Computed values

MoPt (space group Pmma); OFR2; DOS within ~0.2 eV of EF 0.710 states/eV per atom; mean Fermi speed 3.793 10⁵ m/s
GaHfCo₂ (space group P4/mmm), ε_biax = -1.5% in the (001) plane; LAK; DOS within ~0.2 eV of EF 0.469 states/eV per atom; mean Fermi speed 3.865 10⁵ m/s
Ga₂IrRu (space group Fm-3m); TM; DOS within ~0.2 eV of EF 0.309 states/eV per atom
Mg2RuGa3 (space group R-3m), -3% biaxial strain in the (0001) plane; r²SCAN+D3(BJ)+SOC; DOS within ~0.2 eV of EF 0.327 states/eV per atom; energy relative to the unstrained structure 19.32 meV per atom; avg. in-plane stress (+ = tension) -6.875 GPa
ScTa3Zr2 (space group P-62m); HSE06; DOS within ~0.2 eV of EF 0.901 states/eV per atom
ZnAu₂Cu (space group I-4m2); WC; DOS within ~0.2 eV of EF 0.299 states/eV per atom; mean Fermi speed 11.15 10⁵ m/s
AuSr₂ (space group Pnnm), ε_biax = +2.4% in the (010) plane; OFR2; DOS within ~0.2 eV of EF 0.621 states/eV per atom; energy relative to the unstrained structure 3.694 meV per atom; avg. in-plane stress (+ = tension) 0.629 GPa
Y₂SbO₂ (space group I4/mmm); SCAN+rVV10; DOS within ~0.2 eV of EF 0.123 states/eV per atom